Simulation summary

At the DFT-HSE06 level, a neutral As vacancy in VPd5As (P4/mmm) (28-atom cell, from the pure elements) (remark: doubtful: it includes the strain energy of another functional's geometry) shows a formation energy of 2.75 eV.
According to MS0, MgLa4Zn (P4/mmm) has a density of states within about 0.4 eV of the Fermi level of 1.160 states/eV per atom.
According to DFT-r2SCAN, a niobium-for-tungsten substitution (site 2 of 2) in WIrRh2 (Amm2) (1/8 substitution) has a density of states within about 0.4 eV of the Fermi level of 0.621 states/eV per atom.
At the r2SCAN+SOC level, CeNiGa (P-62m) shows a density of states within about 0.4 eV of the Fermi level of 1.692 states/eV per atom.
According to vdW-DF3-opt2, the (100) surface of AuSnSb2 (Cmmm) (8.8 Å thick film) (remark: doubtful: it includes the strain energy of another functional's geometry) has a surface energy of 0.58 J/m2.
According to DFT-PBEsol, the (100) surface of Zr2ZnN (Cmcm) (8.1 Å thick film) has a work function of 3.22 eV.
According to DFT-r2SCAN, Sr5Ga2Bi (Fmmm) has a density of states within about 0.4 eV of the Fermi level of 0.800 states/eV per atom.
At the DFT-PBEsol level, GaAl3As3Sb (Amm2) shows a formation energy of -0.29 eV/atom.
At the WC level, EuIrPt (Imma) shows a density of states within about 0.4 eV of the Fermi level of 2.391 states/eV per atom, a spin polarisation near the Fermi level of 78.59 % and a largest spin moment on one atom of 6.590 μB.
At the DFT-PBEsol level, the (110) surface of AuAg (Pmma) (12.2 Å thick film) shows a density of states within about 0.2 eV of the Fermi level of 0.293 states/eV per atom.
At the DFT-r2SCAN level, the (110) surface of Ni2CuAl3 (P4/mmm) (8.2 Å thick film) (remark: doubtful) shows a density of states within about 0.2 eV of the Fermi level of 0.374 states/eV per atom.
At the DFT-r2SCAN level, the (10-10) surface of Mg4Pd2Ag3 (P-3m1) (11.7 Å thick film) shows a mean distance to the nearest neighbour of 2.706 Å, a distance between the film's outermost nuclei of 10.43 Å and a shortest distance between two atoms of 2.542 Å.
At the DFT-PBEsol level, a thin film exposing the (11-20) face of GdPtP (approx. thickness 10 Å, Y instead of the outermost Gd) shows a density of states within about 0.2 eV of the Fermi level of 0.375 states/eV per atom, a spin polarisation near the Fermi level of -3.55 % and a largest spin moment on one atom of 6.782 μB.
At the DFT-PBEsol level, a cobalt-for-manganese substitution in TiMnRuAl (F-43m) (1/8 substitution) (remark: doubtful) shows a net spin moment of the cell of 13.53 μB.
At the vdW-DF2 level, the (110) surface of NiCuAl2 (Fm-3m) (4.1 Å thick film) (remark: doubtful) shows a density of states within about 0.2 eV of the Fermi level of 0.320 states/eV per atom.
At the optPBE-vdW level, neutral antisite palladium on the copper sublattice in Zr2Pd2Cu2GaAl (P-4m2) (32 atoms per supercell) shows a density of states within about 0.4 eV of the Fermi level of 0.446 states/eV per atom.
According to DFT-PBEsol, AgGeSiP3 (Cm) has a lattice constant a of 12.68 Å, a lattice constant b of 3.757 Å, a lattice constant c of 5.551 Å and a β of the conventional cell of 115.8 °.
According to DFT-HSE06, a thin film exposing the (010) face of Ga3Al2NP4 (around 8 Å in thickness, indices relative to the ordered structure's axes, outermost P exchanged for Sb) has an electron affinity of 3.62 eV.
According to r2SCAN+D3(BJ), NbPtS3Te (Pm) has a lattice constant a of 5.772 Å, a lattice constant b of 3.521 Å, a lattice constant c of 6.040 Å, a density of 6.932 g/cm³, a mean distance to the nearest neighbour of 2.448 Å and a mean distance from Te to its 4 nearest neighbours of 2.864 Å.
According to r2SCAN+rVV10, HfTiNbTe6 (Cm) has a volume of 29.0 Å³/atom.
According to DFT-PBEsol, HfZr2AlN (Cmcm) has a volume of 16.9 Å³/atom.
According to DFT-r2SCAN, the (010) surface of Ag3BrI2 (Imm2) (20.2 Å film) has a theoretical smallest direct gap of 1.906 eV.
According to DFT-PBEsol, Ti2Co3Ge (P63/mmc) has a density of states within about 0.4 eV of the Fermi level of 1.157 states/eV per atom, a shear modulus (Hill average) of 78.99 GPa, a Young's modulus (Hill average) of 210.9 GPa, an elastic constant C11 of 376.2 GPa, an elastic constant C12 of 114.3 GPa and an elastic constant C13 of 139.0 GPa.
According to MACE-MPA-0 (machine-learned potential), Mn2NiAl3 (P4/mmm) has a volume of 12.9 Å³/atom.
At the PET-MAD-S 1.6 (machine-learned potential) level, the (111) surface of fluorite-type AuGa2 (14.0 Å thick film) shows a surface energy of 0.75 J/m2.
At the r2SCAN+D4 level, the (100) surface of MgAc2O4 (I4/mmm) (3.9 Å thick film) shows an ionization energy of 4.24 eV.
At the DFT-HSE06 level, the (11-20) surface of Tl3OAt (P63/mmc) (10.8 Å thick film) shows a theoretical band gap of 2.09 eV.
According to DFT-PBEsol, lutetium on a lattice site (14-fold site) in Cr (chromium metal) (Pm-3n) (6.25% Lu doping) has a density of states within about 0.4 eV of the Fermi level of 0.936 states/eV per atom.
At the DFT-HSE06 level, Sr4Ru2CoNiSi4 (I-42m) shows a volume of 23.9 Å³/atom.
At the r2SCAN+D3(BJ) level, Sn substituting for Bi (site 3 of 4) in BiBr (P-1) (1 in 16) shows a net spin moment of the cell of 1 μB and a largest spin moment on one atom of 0.276 μB.
According to DFT-HSE06, the (110) surface of La5Ag3 (P4/mmm) (10.6 Å thick film) has a work function of 2.87 eV.
At the DFT-HSE06 level, the (110) surface of ordered W0.5Mo0.5Pt2 (P4/mmm) (7.8 Å thick film) shows a density of states within about 0.2 eV of the Fermi level of 0.604 states/eV per atom.